{"compound": "Zr5Ge2As", "space_group": "I4/mcm", "method": "r2SCAN", "electric field gradient V_zz at Ge [×10²¹ V/m²]": 9.02, "η of the EFG at Ge": 0.68, "magnitude of e²qQ/h at the Ge site [MHz]": 42.8, "highest NQR transition frequency for Ge [MHz]": 6.85, "electric field gradient V_zz at As [×10²¹ V/m²]": 3.94, "η of the EFG at As": 0.00}
{"compound": "Sc4RhZn2Al", "space_group": "R-3m", "method": "r2SCAN", "electric field gradient V_zz at Al [×10²¹ V/m²]": -0.79, "η of the EFG at Al": 0.00, "magnitude of e²qQ/h at the Al site [MHz]": 2.80, "highest NQR transition frequency for Al [MHz]": 0.839}
{"compound": "ScRu6Ga5", "space_group": "Immm", "method": "r2SCAN", "electric field gradient V_zz at Sc [×10²¹ V/m²]": 0.32, "η of the EFG at Sc": 0.48, "magnitude of e²qQ/h at the Sc site [MHz]": 1.69, "highest NQR transition frequency for Sc [MHz]": 0.354}
{"compound": "Ca5CuZn4", "space_group": "P4/mmm", "method": "r2SCAN", "electric field gradient V_zz at Cu [×10²¹ V/m²]": -0.53, "η of the EFG at Cu": 0.00, "magnitude of e²qQ/h at the Cu site [MHz]": 2.83, "highest NQR transition frequency for Cu [MHz]": 1.42}